Computed values

According to r2SCAN meta-GGA, Au$_4$Zn$_3$Al [I4/mmm, No. 139] has a plasma frequency of 8.65 eV, a rms Fermi velocity of 14.3 ×10⁵ m/s, a resistivity times mean free path of 9.64 ×10⁻¹⁶ Ω m², a lowest plasma frequency of 8.28 eV, a highest plasma frequency of 8.82 eV and a resistivity times mean free path along best axis of 9.29 ×10⁻¹⁶ Ω m².

At the r2SCAN+rVV10 level, Ag$_3$SnTe$_4$ [I-42m, No. 121] shows a plasma frequency of 2.76 eV, a rms Fermi velocity of 4.15 ×10⁵ m/s, a resistivity times mean free path of 29.7 ×10⁻¹⁶ Ω m², a lowest plasma frequency of 2.70 eV, a highest plasma frequency of 2.79 eV and a resistivity times mean free path along best axis of 28.9 ×10⁻¹⁶ Ω m².

At the r2SCAN meta-GGA level, Hf$_2$CrIr [Fm-3m, No. 225] shows a plasma frequency of 3.99 eV, a rms Fermi velocity of 3.53 ×10⁵ m/s, a resistivity times mean free path of 12.2 ×10⁻¹⁶ Ω m² and a spin polarisation of current of -55 %.

At the r2SCAN meta-GGA level, Pd$_8$Ge$_2$Sb [C2/m, No. 12] shows a plasma frequency of 4.68 eV, a rms Fermi velocity of 5.68 ×10⁵ m/s, a resistivity times mean free path of 13.9 ×10⁻¹⁶ Ω m², a lowest plasma frequency of 3.82 eV, a highest plasma frequency of 5.07 eV and a resistivity times mean free path along best axis of 12.4 ×10⁻¹⁶ Ω m².

At the r2SCAN meta-GGA level, Zr4CuAg [P4/mmm] shows a plasma frequency of 3.16 eV, a rms Fermi velocity of 3.70 ×10⁵ m/s, a resistivity times mean free path of 19.9 ×10⁻¹⁶ Ω m², a lowest plasma frequency of 2.79 eV, a highest plasma frequency of 3.33 eV and a resistivity times mean free path along best axis of 17.1 ×10⁻¹⁶ Ω m².

At the r2SCAN meta-GGA level, CaRh2In2 [P4/mbm] shows a plasma frequency of 4.39 eV, a rms Fermi velocity of 6.44 ×10⁵ m/s, a resistivity times mean free path of 17.2 ×10⁻¹⁶ Ω m², a lowest plasma frequency of 3.88 eV, a highest plasma frequency of 4.62 eV and a resistivity times mean free path along best axis of 16.0 ×10⁻¹⁶ Ω m².

At the r2SCAN meta-GGA level, Ti$_3$Ni$_4$Ge$_2$Si$_2$ [Immm, No. 71] shows a plasma frequency of 1.25 eV, a rms Fermi velocity of 2.69 ×10⁵ m/s, a resistivity times mean free path of 95.6 ×10⁻¹⁶ Ω m², a lowest plasma frequency of 0.79 eV, a highest plasma frequency of 1.47 eV and a resistivity times mean free path along best axis of 72.1 ×10⁻¹⁶ Ω m².

At the r2SCAN meta-GGA level, PtRhO4 [P2/m] shows a plasma frequency of 1.85 eV, a rms Fermi velocity of 1.95 ×10⁵ m/s, a resistivity times mean free path of 31.1 ×10⁻¹⁶ Ω m², a lowest plasma frequency of 1.67 eV, a highest plasma frequency of 1.99 eV and a resistivity times mean free path along best axis of 28.6 ×10⁻¹⁶ Ω m².

At the r2SCAN meta-GGA level, ordered Au$_3$Ga$_{0.5}$Al$_{1.5}$ [P2$_1$/m, No. 11] shows a plasma frequency of 4.50 eV, a rms Fermi velocity of 7.45 ×10⁵ m/s, a resistivity times mean free path of 19.4 ×10⁻¹⁶ Ω m², a lowest plasma frequency of 4.11 eV, a highest plasma frequency of 4.89 eV and a resistivity times mean free path along best axis of 16.9 ×10⁻¹⁶ Ω m².

According to r2SCAN meta-GGA, ZrPd$_8$Cu$_2$ [C2/m, No. 12] has a plasma frequency of 3.34 eV, a rms Fermi velocity of 3.78 ×10⁵ m/s, a resistivity times mean free path of 20.3 ×10⁻¹⁶ Ω m², a lowest plasma frequency of 3.12 eV, a highest plasma frequency of 3.63 eV and a resistivity times mean free path along best axis of 17.9 ×10⁻¹⁶ Ω m².

At the r2SCAN meta-GGA level, Sc$_6$CuAu$_5$ [Cmmm, No. 65] shows a plasma frequency of 4.43 eV, a rms Fermi velocity of 4.88 ×10⁵ m/s, a resistivity times mean free path of 12.9 ×10⁻¹⁶ Ω m², a lowest plasma frequency of 4.12 eV, a highest plasma frequency of 4.83 eV and a resistivity times mean free path along best axis of 11.4 ×10⁻¹⁶ Ω m².

According to r2SCAN meta-GGA, SrPd$_4$Ag$_2$ [I4/mmm, No. 139] has a plasma frequency of 3.89 eV, a rms Fermi velocity of 5.91 ×10⁵ m/s, a resistivity times mean free path of 20.1 ×10⁻¹⁶ Ω m², a lowest plasma frequency of 3.66 eV, a highest plasma frequency of 4.32 eV and a resistivity times mean free path along best axis of 16.1 ×10⁻¹⁶ Ω m².

At the r2SCAN meta-GGA level, ordered Ta$_{0.2}$Nb$_{0.8}$Mn [P4/mmm, No. 123] shows a plasma frequency of 4.75 eV, a rms Fermi velocity of 6.61 ×10⁵ m/s, a resistivity times mean free path of 14.8 ×10⁻¹⁶ Ω m², a lowest plasma frequency of 4.51 eV, a highest plasma frequency of 4.86 eV and a resistivity times mean free path along best axis of 14.2 ×10⁻¹⁶ Ω m².

According to r2SCAN meta-GGA, Li$_5$Au$_6$Sn [Immm, No. 71] has a plasma frequency of 5.51 eV, a rms Fermi velocity of 9.37 ×10⁵ m/s, a resistivity times mean free path of 15.7 ×10⁻¹⁶ Ω m², a lowest plasma frequency of 4.80 eV, a highest plasma frequency of 6.01 eV and a resistivity times mean free path along best axis of 13.6 ×10⁻¹⁶ Ω m².

According to r2SCAN meta-GGA, V3Mo2Al [P4/mmm] has a plasma frequency of 2.73 eV, a rms Fermi velocity of 2.46 ×10⁵ m/s, a resistivity times mean free path of 19.3 ×10⁻¹⁶ Ω m², a lowest plasma frequency of 2.20 eV, a highest plasma frequency of 2.96 eV and a resistivity times mean free path along best axis of 16.2 ×10⁻¹⁶ Ω m².

At the r2SCAN meta-GGA level, La$_4$Pd$_2$N [C2/m, No. 12] shows a plasma frequency of 2.07 eV, a rms Fermi velocity of 2.51 ×10⁵ m/s, a resistivity times mean free path of 31.3 ×10⁻¹⁶ Ω m², a lowest plasma frequency of 1.68 eV, a highest plasma frequency of 2.54 eV and a resistivity times mean free path along best axis of 21.5 ×10⁻¹⁶ Ω m².

At the r2SCAN meta-GGA level, Mg$_2$RhPt [P4/mmm, No. 123] shows a plasma frequency of 6.06 eV, a rms Fermi velocity of 8.54 ×10⁵ m/s, a resistivity times mean free path of 12.4 ×10⁻¹⁶ Ω m², a lowest plasma frequency of 5.91 eV, a highest plasma frequency of 6.13 eV and a resistivity times mean free path along best axis of 11.7 ×10⁻¹⁶ Ω m².

At the r2SCAN meta-GGA level, Ti$_3$Nb [I4/mmm, No. 139] shows a plasma frequency of 3.99 eV, a rms Fermi velocity of 3.02 ×10⁵ m/s, a resistivity times mean free path of 10.5 ×10⁻¹⁶ Ω m², a lowest plasma frequency of 3.89 eV, a highest plasma frequency of 4.18 eV and a resistivity times mean free path along best axis of 10.4 ×10⁻¹⁶ Ω m².

At the r2SCAN meta-GGA level, Y$_3$Mg$_3$CuGaAl [P-6, No. 174] shows a plasma frequency of 3.07 eV, a rms Fermi velocity of 4.67 ×10⁵ m/s, a resistivity times mean free path of 26.3 ×10⁻¹⁶ Ω m², a lowest plasma frequency of 1.74 eV, a highest plasma frequency of 4.71 eV and a resistivity times mean free path along best axis of 11.0 ×10⁻¹⁶ Ω m².

According to r2SCAN meta-GGA, YbIrSb [Pnma, No. 62] has a plasma frequency of 2.98 eV, a rms Fermi velocity of 2.16 ×10⁵ m/s, a resistivity times mean free path of 16.9 ×10⁻¹⁶ Ω m², a lowest plasma frequency of 2.55 eV, a highest plasma frequency of 3.52 eV and a resistivity times mean free path along best axis of 12.6 ×10⁻¹⁶ Ω m².

At the r2SCAN meta-GGA level, RhPt$_6$Ag [P4/mmm, No. 123] shows a plasma frequency of 5.93 eV, a rms Fermi velocity of 4.60 ×10⁵ m/s, a resistivity times mean free path of 7.38 ×10⁻¹⁶ Ω m², a lowest plasma frequency of 5.26 eV, a highest plasma frequency of 6.24 eV and a resistivity times mean free path along best axis of 6.72 ×10⁻¹⁶ Ω m².

At the r2SCAN meta-GGA level, Y$_6$PtCu$_5$ [Cmmm, No. 65] shows a plasma frequency of 4.32 eV, a rms Fermi velocity of 5.21 ×10⁵ m/s, a resistivity times mean free path of 14.4 ×10⁻¹⁶ Ω m², a lowest plasma frequency of 4.24 eV, a highest plasma frequency of 4.42 eV and a resistivity times mean free path along best axis of 13.7 ×10⁻¹⁶ Ω m².

According to r2SCAN meta-GGA, Sc$_8$MgC$_4$ [C2/m, No. 12] has a plasma frequency of 1.71 eV, a rms Fermi velocity of 1.83 ×10⁵ m/s, a resistivity times mean free path of 34.5 ×10⁻¹⁶ Ω m², a lowest plasma frequency of 1.13 eV, a highest plasma frequency of 2.45 eV and a resistivity times mean free path along best axis of 18.2 ×10⁻¹⁶ Ω m².

According to r2SCAN meta-GGA, Au14GeSb [Amm2] has a plasma frequency of 5.68 eV, a rms Fermi velocity of 8.97 ×10⁵ m/s, a resistivity times mean free path of 14.6 ×10⁻¹⁶ Ω m², a lowest plasma frequency of 5.39 eV, a highest plasma frequency of 5.89 eV and a resistivity times mean free path along best axis of 13.8 ×10⁻¹⁶ Ω m².